Calculated properties

## TbAl [Pbcm]
r2SCAN results
enthalpy of formation: -0.5 eV/atom

## SiGe alloy (Ge content: 30%, Al concentration: 10^18.65/cm³, growth: 900 °C in 10^−1.5 bar hydrogen, post-growth anneal: 725 °C)
VASP (PBEsol with hybrid band edges) results
log10 p (cm^-3): 18.65
log₁₀ of the concentration of compensating charges in cm⁻³: 12.13
log10 concentration at the solubility limit (at./cm³): 19.48
dopant supersaturation: -0.317 eV

## Cu13Sr2Ba2 [P6/mmm, hexagonal]
PBE results
average volume per atom: 23 Å³ per atom

## BaNiO2 [Cmcm]
r²SCAN+U results
D_calc: 6.03 g/cc
energy above the convex hull of competing phases: 22 meV per atom

## ScCaO2Cl [C2/m, monoclinic]
r2SCAN results
D_calc: 2.92 g/cc
energy above the convex hull of competing phases: 21 meV per atom
cohesive energy per atom: 6.01 eV/atom

## TaSiSb [P4/nmm], compare: mixture
PBEsol against the same mixture results
PBEsol energy relative to the mixture of competing phases: 36 meV per atom

## Pt/Os(0001) at −1% strain, 170 °C
VASP (RPBE) results
center of the d band: -2.56 eV
lowest exchange energy E_ex with the second layer: 0.79 eV
adsorption energy of CO: -1.14 eV
metal–CO stretching frequency for on-top CO: 480 cm⁻¹
ν_C–O (on-top CO): 2081 cm⁻¹

## Ti5Zr2N8 [C2/m, monoclinic]
r2SCAN results
D_calc: 5.52 g/cc
cohesive energy per atom: 6.69 eV/atom
D(E_F): 0.31 per eV per atom

## Pt/Co3/Ag1 stack under −0.8% strain
spin-polarised PBEsol results
WF: 4.61 eV

## oxygen in a 4-micron silicon layer with a doping density of 5×10^14 cm^-3
VASP (PBE, one k-point) results
first trap level above E_v: 0.726 eV
depth of the last level below the conduction band edge: 0.429 eV
log10(J_dark): -16.8 A/cm²

## SmPd2Au3 [Imm2], (101) surface
RPBE results
DFT (RPBE) adsorption energy for C*: 3.57 eV
*CH3 adsorption energy ΔE from RPBE: 0.82 eV
DFT-RPBE adsorption energy of atomic carbon minus that of CH3: 2.75 eV

## monoclinic Co2NiSe4 [C2/m, monoclinic]
r2SCAN results
net magnetic moment μ: 0.0 μB per atom